DFT results

* (V_O + F) near the interface of amorphous SiO<sub>2</sub> with overlying monoclinic HfO<sub>2</sub>(001), 0.7 Å into the monoclinic HfO2 from interface 1: r2SCAN meta-GGA (remark: one site in one model; shallow levels aren't counted; its rebonding leaves an atom further out short of a bond) favoured charge state with the Fermi level at the valence band edge of monoclinic HfO<sub>2</sub> 1 e, stable charge with the Fermi level at the CBM of monoclinic HfO<sub>2</sub> -1 e